DFT results

Formula & Space group & Case & Method & Remark & Result & measured \\
\hline
tetragonal LaCuAuGe$_{2}$ & I$\bar{4}$m2 & (100) slab, 6.4 Å film & TM & - & vacuum work function 3.93 eV & - \\
orthorhombic InGa$_{3}$P$_{3}$Sb & Pmm2 & As$_{Sb}$, 1 in 4 & PET-MAD-S 1.6 (machine-learned potential) & - & ΔE$_{sub}$ -0.60 eV & - \\
tetragonal VZn$_{2}$Ga & P4/mmm & - & BEEF-vdW & - & C33 197.2 GPa; C44 80.22 GPa; Poisson's ratio from the Hill-averaged bulk and shear moduli 0.234; polycrystalline longitudinal elastic wave velocity v$_{l}$ 5.383 km/s; polycrystalline transverse sound velocity 3.172 km/s; θ$_{D}$ from the mean sound velocity 430.6 K & - \\
tetragonal MgScZr$_{2}$ & P4mm & (110) slab, 4.5 Å film & HSE06 & - & calculated E$_{gap}$ 0.00 eV & - \\
cubic NH$_{4}$At & P$\bar{4}$3m & (110) slab, 9.2 Å film & HSE06 & - & slab thickness between the outermost nuclei 7.677 angstrom; minimum distance between any two atoms 1.017 angstrom & - \\
rhombohedral CaRuGa$_{2}$ & R$\bar{3}$m & - & r2SCAN & - & N(E) within ~0.4 eV of E$_{F}$ 0.454 states/eV per atom & - \\
CrRu3 & Pmmn & (001) surface, 9.2 Å film & HSE06 & - & N(E) within ~0.2 eV of E$_{F}$ 0.682 states/eV per atom & - \\
rhombohedral Sc$_{4}$PdNi$_{2}$Cu & R$\bar{3}$m & v$_{Pd}^{×}$, 32-atom cell & AM05 & - & N(E) within ~0.4 eV of E$_{F}$ 0.782 states/eV per atom & - \\
GeBiSbTe4 & C2/m & - & HSE06@PBE & - & calculated E$_{g}$ (direct) 0.787 eV & GeBiSbTe4 (trigonal, R-3m): band gap 0.2 eV \\
monoclinic Pd$_{7}$PtGe$_{4}$Si$_{4}$ & Cm & far pair & SG4 & - & N(E) within ~0.4 eV of E$_{F}$ 0.272 states/eV per atom & - \\
rhombohedral Mg$_{4}$Pt$_{2}$PdAu & R$\bar{3}$m & v$_{Au}^{×}$, 32-atom cell, from the pure elements & SCAN & doubtful: it includes the strain energy of another functional's geometry & defect formation enthalpy ΔH$_{f}$ 1.13 eV & - \\
orthorhombic Nb$_{2}$V$_{3}$Ru & Cmmm & - & LAK & doubtful: it includes the strain energy of another functional's geometry & ΔH$_{f}$ -0.13 eV atom⁻¹ & - \\
orthorhombic LaPt$_{2}$Ge & Cmcm & - & PET-OMat-S (machine-learned potential) & - & frequency of the lowest Γ-point optical mode (negative values denote imaginary frequencies) 52.77 cm⁻¹ & - \\
cubic Cs$_{2}$RbAsF$_{6}$ & Fm$\bar{3}$m & (110) slab, 13.3 Å film & PBEsol & - & calculated E$_{g}$ (direct) 4.013 eV & - \\
tetragonal Zn$_{2}$SnGeAs$_{4}$ & I$\bar{4}$ & (100) slab, 14.4 Å film & HSE06 & - & IP 5.36 eV & - \\
monoclinic Fe$_{2}$Se$_{2}$S & C2 & - & SevenNet-0 (machine-learned potential) & doubtful: it relaxed to a cell whose proportions differ from the given one's by over 8% & G$_{H}$ 29.18 GPa; Hill-averaged Young's modulus 77.32 GPa; highest zone-center phonon frequency of the computed cell 304.3 cm⁻¹; mixing energy relative to Fe$_{2}$Se$_{3}$ and Fe$_{2}$S$_{3}$ in the R$\bar{3}$c structure 10.15 meV/atom; Poisson's ratio from the Hill-averaged bulk and shear moduli 0.325; polycrystalline longitudinal elastic wave velocity v$_{l}$ 4.209 km/s & - \\